Computed values

Compound; System; Method; Remark; Surface stress along the cell's 5.06 Å edge (positive if tensile) [N/m]; Surface stress perpendicular to the cell's 5.06 Å edge (positive if tensile) [N/m]; Magnitude of the shear surface stress along the cell's 5.06 Å edge [N/m]
vacuum-separated Hf₀.₅Zr₀.₅O₂ (100) slab containing 6 cation planes and constructed from the antipolar orthorhombic structure (space group Pbca); indexed using lattice parameters 10.0, 5.2 and 5.1 Å, alternating planes of hafnium and zirconium, uptake of 1 HCl per 27 Å² cell on each face; r2SCAN+rVV10; not checked against measurements; -1.51; -0.90; 0.01